First-principles data

| Crystal | Space group | Theory | Result |
|---|---|---|---|
| scheelite-type SrZnF4 | - | r2SCAN meta-GGA | rigidity modulus 20 GPa; Young's modulus (Y) 54 GPa |
| ordered W0.5Mo0.5C | P-6m2, No. 187 | r2SCAN meta-GGA | mean atomic volume 10.4 Å3/atom |